According to DFT (PBEsol), Co4PtNi [P6/mmm] (at 12 GPa) has a volume of 11 Å³/atom.
At the HSE12 level, Ta6CN2 [P312] shows a volume of 13 Å³/atom.